- Cu substituting for Si at the Σ19 (331)[1-10] symmetric tilt grain boundary in diamond-cubic Si, substituting on the most compressed Si site, charge 0, one solute atom per 0.97 nm²: r2SCAN meta-GGA (remark: not checked against measurements) ΔE<sub>seg</sub> (bulk Si substitutional reference, negative = exothermic segregation) -0.22 eV